First-principles data

When MoCl5 adsorbed on a full inhibitor layer of CF3C2H4SH (bound by CF3C2H4SH → C3H4SF3* + ½ H2; 6.1 per nm²), less one molecule per cell, on W (110), bare (1.48 nm² cell) is calculated with r2SCAN+rVV10 (remark: not checked against measurements; it binds more strongly between the inhibitors; the reference layer relaxed to a lower form), the energy change on adsorption of the intact molecule (negative if bound) is -0.57 eV. When the reaction [C3H7O]* + Ru(EtCp)2 → EtCp* + [C3H7O]Ru(EtCp) (Ru(EtCp)2 = bis(ethylcyclopentadienyl)ruthenium) at a full inhibitor layer of isopropanol (bound by iPrOH → C3H7O* + ½ H2; 3.4 per nm²) on Cu (111), bare (1.48 nm² cell) is calculated with r2SCAN+rVV10 (remark: not checked against measurements), the reaction energy between isolated reactants and isolated products is 2.53 eV. We ran optB88-vdW//r2SCAN+rVV10 on the reaction C11H19O2* + H2O → Hthd + OH* at a full inhibitor layer of 2,2,6,6-tetramethyl-3,5-heptanedione (enol) (bound by Hthd → C11H19O2* + ½ H2; 1.9 per nm²) on bare Ru(0001) (1.57 nm² cell) (remark: r2SCAN+rVV10 missed its lab check on layers' densities and losses; the reference surface relaxed to a lower form) and found that its transition-state energy relative to the adsorbed state is 0.53 eV, its ETS − E(separated reactants) is -0.70 eV, its reaction energy with the products still adsorbed, referenced to the separated reactants is -0.74 eV, its reaction energy between isolated reactants and isolated products is 0.50 eV and its gaseous product desorption energy is 1.24 eV. When the reaction MoF6 → MoF4* + F* + F* at a full inhibitor layer of acetylacetone (enol) (bound by Hacac → C5H7O2* + ½ H2; 3.3 per nm²) on Mo (110), bare (1.54 nm² cell) is calculated with r2SCAN+rVV10 (remark: the inhibitors move aside, over an unknown barrier), the transition-state Bader charge of the reacting F atom is -0.72 e. When the reaction Ru(tmm)(CO)3 → Ru(tmm)(CO)2* + CO (Ru(tmm)(CO)3 = tricarbonyl(trimethylenemethane)ruthenium) at a full inhibitor layer of 3-hexyne (bound by hexyne + H* → C6H11*; 3.1 per nm²), less one molecule per cell, on O-terminated TiN(111) with 1 ML O on the sites of the next N layer and H on 1/3 of the O atoms (1.62 nm² cell, gas at 10 Pa) is calculated with transition-state theory on rev-vdW-DF2//r2SCAN+rVV10 (remark: not checked against measurements; a spectator ligand has slipped on or left its metal; from a constrained structure, not a true saddle; the true top may be higher; with estimated vibrations), the Arrhenius activation energy at 250 °C, relative to the adsorbed state is 3.09 eV, the base-10 logarithm of the unimolecular rate constant from the adsorbed state in s⁻¹ at 250 °C is -16.4 and the log10 of the reactive sticking coefficient at 250 °C is -31.4. When the reaction Mo(CO)2(NO)* + H2 → MoH(CO)2(NO)* + H* (with that H on an atom that held the fragment) on methylated amorphous SiO2 (a model of SiOCH), with 2.8 Si-CH3 and 1.4 OH per nm², carrying the product of O-H* + Mo(MeCp)(CO)2(NO) → O-Mo(CO)2(NO)* + MeCpH (1.45 nm² cell, gas at 10 Pa) is calculated with transition-state theory on r2SCAN+rVV10 (remark: not checked against measurements; one patch of a glass that a learned potential made; the slab may have a lower form; with estimated vibrations), the base-10 logarithm of the Arrhenius A factor for reaction from the adsorbed precursor state in s⁻¹ at 250 °C is 11.9 and the base-10 logarithm of the unimolecular rate constant from the adsorbed state in s⁻¹ at 250 °C is 3.9. When the reaction [C8H17S]* + Hf(NMe2)4 → NMe2* + [C8H17S]Hf(NMe2)3 (Hf(NMe2)4 = tetrakis(dimethylamido)hafnium) at a full inhibitor layer of 1-octanethiol (bound by OctSH + OH* → C8H17S* + H2O; 4.2 per nm²) on a-HfO2 (6.7 OH/nm²) (1.19 nm² cell, gas at 10 Pa) is calculated with transition-state theory on rev-vdW-DF2//r2SCAN+rVV10 (remark: not checked against measurements; a higher saddle may lie on the way; from a constrained structure, not a true saddle; one patch of a glass that a learned potential made; with estimated vibrations), the Arrhenius activation energy at 250 °C, relative to the adsorbed state is 3.16 eV, the base-10 logarithm of the unimolecular rate constant from the adsorbed state in s⁻¹ at 250 °C is -23.0, the log10(k_rev/s⁻¹) at 250 °C is 12.9 and the log10 of the reactive sticking coefficient at 250 °C is -37.6. We ran transition-state theory on HSE06-D3(BJ)//r2SCAN+rVV10 on the reaction O-H* + Ru(EtCp)2 → O-Ru(EtCp)* + EtCpH (Ru(EtCp)2 = bis(ethylcyclopentadienyl)ruthenium) at a full inhibitor layer of (dimethylamino)trimethylsilane (bound by SiMe3(NMe2) + H* → SiC3H9* + C2H7N; 2.7 per nm²), less one molecule per cell, on amorphous MoO3, OH coverage 4.1 nm⁻² (native MoOx model) (1.46 nm² cell, gas at 10 Pa) (remark: not checked against measurements; a lower path may exist; from a constrained structure, not a true saddle; one patch of a glass that a learned potential made; with estimated vibrations) and found that its Arrhenius activation energy at 250 °C, relative to the adsorbed state is 2.88 eV, its base-10 logarithm of the unimolecular rate constant from the adsorbed state in s⁻¹ at 250 °C is -14.5, its log10(k_rev/s⁻¹) at 250 °C is -1.8 and its log10 of the reactive sticking coefficient at 250 °C is -23.3.